DFT results

r²SCAN+rVV10 gives wurtzite AlN alloyed with Mg and Zr at 25% and 25% of the cation sites, respectively (stress-free, one quasi-random Al24Mg12Zr12N48 cell) an effective coordination number of N of 3.8 and a mean bond length of N of 1.975 Å.